Formula & Symmetry & Case & lab value & Functional & Result \\
\hline
Sc4Al3N7 & R-3m & (0001) plane strained biaxially by -2% & - & DFT (r2SCAN) & lattice parameter a 2.997 Å; unit-cell edge length c 52.66 Å; mass density 4.365 g/cm^3; mean nearest-neighbour distance 2.118 Å; d_min(Al–first shell) 2.063 Å; largest Al–ligand distance in the first coordination shell 2.083 Å \\
V3Mn2CoC & Fd-3m & - & - & DFT (PBE) & lattice parameter a 10.84 Å \\
Fe3Ni3P2 & C2 & - & - & DFT (PBE) & lattice parameter a 12.67 Å; b-axis length 4.402 Å; unit-cell edge length c 8.957 Å; β (conventional cell) 134.8 deg \\
Zr2WTiSi4 & Pm & - & - & DFT-LDA & lattice parameter a 5.076 Å; b-axis length 3.705 Å; unit-cell edge length c 6.572 Å; mass density 7.078 g/cm^3; mean nearest-neighbour distance 2.506 Å; β (conventional cell) 92.02 deg \\
IrNi5Cu2Al8 & Cmmm & (001) plane strained biaxially by -1% & - & DFT (PBEsol) & lattice parameter a 5.769 Å; b-axis length 8.131 Å; unit-cell edge length c 8.257 Å; mass density 7.105 g/cm^3; mean nearest-neighbour distance 2.483 Å; d_min(Cu–first shell) 2.492 Å \\
CaAgGaSb2 & P3m1 & (0001) plane strained biaxially by +2% & - & DFT (PBEsol) & lattice parameter a 4.611 Å; unit-cell edge length c 7.225 Å; mass density 5.756 g/cm^3; mean nearest-neighbour distance 2.806 Å; d_min(Ca–first shell) 3.134 Å; largest Ca–ligand distance in the first coordination shell 3.940 Å \\
CdIn2GeO6 & P-6m2 & at 10 GPa & - & DFT (PBE) & lattice parameter a 3.482 Å; unit-cell edge length c 12.07 Å; mass density 6.692 g/cm^3; mean nearest-neighbour distance 1.984 Å; d_min(Ge–first shell) 1.778 Å; largest Ge–ligand distance in the first coordination shell 2.010 Å \\
MgS & P6_3mc & at 6 GPa & MgS (cubic, Fm-3m) at ambient pressure: density = 2.68 g/cm³ (298 K) & DFT (PBEsol) & lattice parameter a 3.891 Å; unit-cell edge length c 25.24 Å; mass density 2.263 g/cm^3; mean nearest-neighbour distance 2.376 Å; d_min(Mg–first shell) 2.373 Å; largest Mg–ligand distance in the first coordination shell 2.381 Å \\
In5PAsSb3 & R3m & - & - & DFT (PBEsol) & lattice parameter a 4.459 Å; unit-cell edge length c 54.73 Å; mass density 5.525 g/cm^3; mean nearest-neighbour distance 2.683 Å \\
InAgF2Cl2 & P4mm & at 1 GPa & - & PBE+D3(BJ) & lattice parameter a 3.683 Å; unit-cell edge length c 7.754 Å; mass density 5.236 g/cm^3; mean nearest-neighbour distance 2.424 Å; d_min(F–first shell) 2.115 Å; largest F–ligand distance in the first coordination shell 2.115 Å \\
AuAlTeSe & Pmm2 & at 6 GPa & - & PBE+D3(BJ) & lattice parameter a 3.989 Å; b-axis length 4.009 Å; unit-cell edge length c 5.277 Å; mass density 8.471 g/cm^3; mean nearest-neighbour distance 2.620 Å; largest Te–ligand distance in the first coordination shell 2.754 Å \\
Sn3SSeTe & I4mm & - & - & DFT (PBEsol) & lattice parameter a 4.252 Å; unit-cell edge length c 18.14 Å; mass density 6.021 g/cm^3; mean nearest-neighbour distance 2.840 Å; d_min(Se–first shell) 2.818 Å; largest Se–ligand distance in the first coordination shell 3.366 Å \\
LiTi3S6 & P-3m1 & (0001) plane strained biaxially by +2% & - & PBE+D3(BJ) & lattice parameter a 3.433 Å; unit-cell edge length c 17.02 Å; mass density 3.278 g/cm^3; mean nearest-neighbour distance 2.440 Å; d_min(Li–first shell) 2.518 Å; largest Li–ligand distance in the first coordination shell 2.518 Å \\
Si2GeO6 & C2 & (010) plane strained biaxially by +0.8% & - & DFT (PBE) & lattice parameter a 8.876 Å; b-axis length 4.987 Å; unit-cell edge length c 5.617 Å; mass density 3.003 g/cm^3; mean nearest-neighbour distance 1.645 Å; d_min(O–first shell) 1.628 Å \\
Mg3Cr4O6F6 & I-43m & - & - & PBE+U & lattice parameter a 8.098 Å \\
GdYO2 & R3m & +1% biaxial strain in the (0001) plane & - & DFT (PBE) & lattice parameter a 3.814 Å; unit-cell edge length c 18.37 Å; mass density 5.986 g/cm^3; mean nearest-neighbour distance 2.294 Å; d_min(Gd–first shell) 2.348 Å; largest Gd–ligand distance in the first coordination shell 2.380 Å \\
Zr2NbV2Re & C2/m & -1.5% biaxial strain in the (010) plane & - & DFT (PBEsol) & lattice parameter a 8.829 Å; b-axis length 5.367 Å; unit-cell edge length c 5.175 Å; mass density 9.224 g/cm^3; mean nearest-neighbour distance 2.721 Å; d_min(Re–first shell) 2.583 Å \\
Ca3BiTaO7 & I4mm & at 0.5 GPa & - & PBE+D3(BJ) & lattice parameter a 3.858 Å; unit-cell edge length c 25.74 Å; mass density 5.394 g/cm^3; mean nearest-neighbour distance 2.101 Å; d_min(Ta–first shell) 1.925 Å; largest Ta–ligand distance in the first coordination shell 2.077 Å \\
MgCo3Ge2O8 & P-3m1 & - & - & PBE+U & lattice parameter a 6.056 Å; unit-cell edge length c 5.048 Å \\
HfZr3Mo2N6 & P-3m1 & +0.5% biaxial strain in the (11-20) plane & - & DFT (PBEsol) & lattice parameter a 3.018 Å; unit-cell edge length c 17.33 Å; mass density 8.886 g/cm^3; mean nearest-neighbour distance 2.234 Å; d_min(Zr–first shell) 2.299 Å; largest Zr–ligand distance in the first coordination shell 2.319 Å \\
ordered Sc0.6In0.2Al0.2N & R3m & - & - & DFT (PBE) & lattice parameter a 3.178 Å; unit-cell edge length c 38.51 Å; mass density 5.127 g/cm^3; mean nearest-neighbour distance 2.220 Å; d_min(Sc–first shell) 2.228 Å; largest Sc–ligand distance in the first coordination shell 2.256 Å \\
wurtzite GaN & P63mc & +2.4% biaxial strain in the (0001) plane & unstrained GaN (hexagonal, P63mc): a = 3.189, c = 5.185 Å; unstrained GaN (wurtzite, P63mc): density = 6.15 g/cm³ & DFT (PBE) & lattice parameter a 3.296 Å; unit-cell edge length c 5.190 Å; mass density 5.694 g/cm^3; mean nearest-neighbour distance 1.981 Å; d_min(Ga–first shell) 1.981 Å; largest Ga–ligand distance in the first coordination shell 2.000 Å \\
MgZnO2 & R-3m & -1.6% biaxial strain in the (0001) plane & - & DFT (PBE) & lattice parameter a 2.993 Å; unit-cell edge length c 14.95 Å; mass density 5.227 g/cm^3; mean nearest-neighbour distance 2.117 Å; d_min(O–first shell) 2.104 Å; largest O–ligand distance in the first coordination shell 2.157 Å \\
Pd3PtSe4S4 & P-1 & (001) plane strained biaxially by +1.5% & - & DFT (PBEsol) & lattice parameter a 5.642 Å; b-axis length 5.770 Å; unit-cell edge length c 7.331 Å; mass density 6.674 g/cm^3; mean nearest-neighbour distance 2.297 Å; d_min(S–first shell) 2.101 Å \\
IrSn4 & Ccce & (001) plane strained biaxially by -0.75% & - & DFT (r2SCAN) & lattice parameter a 6.296 Å; b-axis length 11.58 Å; unit-cell edge length c 6.320 Å; mass density 9.618 g/cm^3; mean nearest-neighbour distance 2.751 Å; d_min(Ir–first shell) 2.751 Å \\
Li3MoI6 & Fm-3m & at 15 GPa & - & DFT (PBEsol) & lattice parameter a 9.979 Å; mass density 5.870 g/cm^3; mean nearest-neighbour distance 2.669 Å; mean distance d_avg of the 2 nearest atoms from the I site 2.495 Å \\
ordered BaZr0.5Ti0.5O3 & Fm-3m & at 2.5 GPa & - & DFT (PBE) & lattice parameter a 8.199 Å; mass density 6.142 g/cm^3; mean nearest-neighbour distance 2.185 Å; d_min(Ti–first shell) 1.992 Å; largest Ti–ligand distance in the first coordination shell 1.992 Å; volumetric strain -1.532 % \\
NaFeAs & P4/nmm & (001) plane strained biaxially by -3% & unstrained NaFeAs (anti-PbFCl structure, P4/nmm): a = 3.949, c = 7.04 Å (Na-deficient) & DFT (PBE) & lattice parameter a 3.836 Å; unit-cell edge length c 7.196 Å; mass density 4.823 g/cm^3; mean nearest-neighbour distance 2.562 Å; d_min(Na–first shell) 2.938 Å; largest Na–ligand distance in the first coordination shell 3.268 Å \\
GaAlO3 & Cm & [001] axis strained uniaxially by -1.5% & - & DFT (PBEsol) & lattice parameter a 12.16 Å; b-axis length 2.982 Å; unit-cell edge length c 5.636 Å; mass density 4.831 g/cm^3; mean nearest-neighbour distance 1.822 Å; d_min(Ga–first shell) 1.819 Å \\
CuC5N3H4S & P2_1 & at 2 GPa & - & r2SCAN+D3(BJ) & lattice parameter a 3.570 Å; b-axis length 10.34 Å; unit-cell edge length c 7.948 Å; mass density 2.325 g/cm^3; mean nearest-neighbour distance 1.226 Å; d_min(S–first shell) 1.630 Å \\
Hf3NbSe8 & Pm-3m & at 4.5 GPa & - & DFT (r2SCAN) & lattice parameter a 6.399 Å; mass density 7.987 g/cm^3; mean nearest-neighbour distance 2.756 Å; mean distance d_avg of the 4 nearest atoms from the Se site 2.771 Å \\
TiTaSi2 & R-3m & +2% biaxial strain in the (0001) plane & - & DFT (PBE) & lattice parameter a 3.674 Å; unit-cell edge length c 17.32 Å; mass density 7.011 g/cm^3; mean nearest-neighbour distance 2.557 Å; d_min(Ta–first shell) 2.584 Å; largest Ta–ligand distance in the first coordination shell 2.584 Å \\